At the PET-MAD-S 1.6 (machine-learned potential) level, In4AgAu3As8 (P-1) (remark: doubtful: it relaxed to a cell whose proportions differ from the given one's by over 8%) shows a formation energy per atom of -0.10 eV per atom.